Computed values

* Sc3BiSe4Cl4 (space group Cm, #8): MACE-MPA-0+D3(BJ) (machine-learned potential) shear modulus (Hill average) 14.14 GPa, Young's modulus (Hill average) 35.95 GPa, highest zone-centre vibration of the computed cell 304.6 cm⁻¹, energy of mixing from BiSeCl and ScSeCl in the P63mc structure 5.258 meV/atom, Poisson's ratio (Hill average) 0.271
* PdAuIn2 (space group P4/mmm): PET-OMat-S (machine-learned potential) shear modulus (Hill average) 9.38 GPa, Young's modulus (Hill average) 27.23 GPa, elastic constant C11 112.8 GPa, elastic constant C12 83.81 GPa, elastic constant C13 87.96 GPa, elastic constant C33 110.2 GPa
* InAuNiSn (space group P3m1, #156): PET-OMat-S (machine-learned potential) shear modulus (Hill average) 28.72 GPa, Young's modulus (Hill average) 77.53 GPa, elastic constant C11 111.7 GPa, elastic constant C12 75.23 GPa, elastic constant C13 58.85 GPa, elastic constant C33 169.4 GPa
* ZnGePAs (space group Cc, #9): PET-OMAD-S+D3(BJ) (machine-learned potential) shear modulus (Hill average) 42.46 GPa, Young's modulus (Hill average) 107.9 GPa, highest zone-centre vibration of the computed cell 384.6 cm⁻¹, Poisson's ratio (Hill average) 0.271, longitudinal speed of sound in a polycrystal 5.213 km/s, transverse speed of sound in a polycrystal 2.921 km/s